Computed values

| Formula | Case | Functional | Remark | Length of the Cl–Si bond [Å] | z − z(top heavy atom of the adsorbate-free surface) [Å] |
|---|---|---|---|---|---|
| hydroxyl-terminated wurtzite ZnO(0001) with bridging OH at a surface density of 5.6 nm⁻² | Cl atom (in ClH2Si; bonded to Si) of reacted SiH2Cl2 (split into ClH2Si (on O) and Cl (on Zn)), coverage 0.92 × 10¹⁴ cm⁻² | r²SCAN+rVV10 | the slab has an unscreened polarization field; other products may be lower | 2.10 | 1.9 |